Computed values

r2SCAN predicts that perovskite yttrium scandate (T/K = 600) has a lattice thermal conductivity (a) of 2.1 W/(m K), a lattice thermal conductivity (b) of 2.1 W/(m K) and a lattice thermal conductivity (c) of 2.1 W/(m K).